DFT results

formula & space group & functional & wavenumber of the lowest-lying optical phonon at the Brillouin zone centre (negative if imaginary) [cm^-1] \\
\hline
MoPt$_{2}$Ag & #123 & EAM (force field) & 63.22 \\
FrPbBi & #44 & DFT-PBEsol & 34.17 \\
TiW2Mn & F-43m & DFT-PBEsol & 191.8 \\
SrMg$_{2}$Rh$_{2}$ & #127 & PET-MAD-S 1.6 (machine-learned potential) & -34.91 \\
CuIn$_{6}$Sb$_{2}$ & #189 & DFT-PBEsol & 30.00 \\
Hf$_{5}$CuZn$_{4}$ & #123 & DFT-PBEsol & 48.87 \\
MgYNi$_{2}$Si$_{2}$ & #164 & MACE-MPA-0 (machine-learned potential) & 85.69 \\
BaPt$_{2}$Al$_{2}$ & #139 & DFT-PBEsol & 92.92 \\
Cr$_{2}$MoVN$_{4}$ & #187 & MACE-MPA-0 (machine-learned potential) & 122.3 \\
YPdAs & #62 & DFT-PBEsol & 75.84 \\
Mg3La4Y & P4/mmm & DFT-PBEsol & 48.65 \\
AuAlS2 & P2/c & DFT-PBEsol & 47.08 \\
ZrAg$_{2}$In & #225 & PET-OMAD-S (machine-learned potential) & 110.2 \\
Ba$_{2}$Cu$_{3}$O$_{5}$ & #71 & DFT-PBEsol & 62.47 \\
ZrPt$_{2}$S$_{2}$Se$_{4}$ & #8 & rVV10 & 42.13 \\
Ag$_{2}$Cu$_{3}$ & #123 & PET-OMAD-S (machine-learned potential) & 48.33 \\
Mn$_{2}$Fe & #12 & MEAM (force field) & 100.2 \\
RaCd$_{2}$Sb$_{2}$ & #164 & PET-MAD-S 1.6 (machine-learned potential) & 43.11 \\
Sc$_{5}$Rh$_{6}$Ga & #71 & MACE-MPA-0 (machine-learned potential) & 106.1 \\
Zr$_{4}$TiIn$_{3}$ & #139 & DFT-PBEsol & 92.92 \\
Mo$_{3}$Zn$_{2}$N & #213 & DFT-PBEsol & 93.95 \\
Zr$_{2}$Pd$_{2}$AlSb & #122 & SevenNet-l3i5 (machine-learned potential) & 79.86 \\
TlInSe & #12 & PET-OMat-S (machine-learned potential) & 28.35 \\
ScNi$_{2}$Ge$_{3}$ & #139 & DFT-PBEsol & 63.17 \\